Calculations on hexagonal RhBa3C3N3 (P63/m, No. 176) (at a pressure of 6 GPa) with r2SCAN meta-GGA yield a mean electron effective mass of 0.70 m_e.
With DFT-LDA, we obtain for trigonal Mg2PbSnSe2Te2 (P3m1, No. 156) (-3% (0001) biaxial strain) (remark: doubtful) a mean electron effective mass of 0.33 m_e.
Calculations on triclinic C16H48Ge4Al2P2 (P-1, No. 2) with BLYP+D3(BJ) (remark: doubtful) yield a mean electron effective mass of 4.61 m_e.
Calculations on cubic Pb2TiSrO6 (F-43m, No. 216) with GGA-PBEsol yield a mean electron effective mass of 0.37 m_e.
Calculations on triclinic C8H6N2O2Se4 (P-1, No. 2) (lattice parameters set to C8H6N2O2S4 values) with HSE06+D3(BJ) yield a mean electron effective mass of 0.57 m_e.
With GGA-PBEsol, we obtain for rhombohedral CdNa4As2 (R-3m, No. 166) (+1.2% (0001) biaxial strain) a mean electron effective mass of 0.14 m_e.
With GGA-PBEsol, we obtain for Cu2ZnSnO4 (P-1) (P-1 order) a mean electron effective mass of 0.49 m_e.
With HSE06 hybrid DFT, we obtain for trigonal ScAgSe2 (P3m1, No. 156) a mean electron effective mass of 0.85 m_e.
With r2SCAN meta-GGA, we obtain for monoclinic InK4BrCl4 (Cm, No. 8) (-1.2% (001) biaxial strain) (remark: doubtful) a mean electron effective mass of 0.63 m_e.
With r²SCAN+D3(BJ), we obtain for monoclinic C8H10P2 (P21/c, No. 14) (at a pressure of 1 GPa) (remark: doubtful) a mean electron effective mass of 1.62 m_e.
With GGA-PBEsol, we obtain for 2H-NiSrO3 (+3% [1-100] uniaxial strain, lateral dimensions fixed) (remark: doubtful) a mean electron effective mass of 1.33 m_e.
Calculations on Si2H2Cl4 (P21/c) with HSE06 hybrid DFT (remark: doubtful) yield a mean electron effective mass of 1.68 m_e.
With r2SCAN meta-GGA, we obtain for monoclinic ZnMg4SeTe4 (Cm, No. 8) (+2.25% (001) biaxial strain) a mean electron effective mass of 0.19 m_e.
Calculations on a sheet of SnS2 with DFT-LDA yield a mean electron effective mass of 0.37 m_e.
Calculations on monoclinic C6H4N2Se (P21/c, No. 14) with r²SCAN+rVV10 yield a mean electron effective mass of 2.57 m_e.
With HSE06+D3(BJ), we obtain for triclinic Bi2In4Se9 (P-1, No. 2) a mean electron effective mass of 0.40 m_e.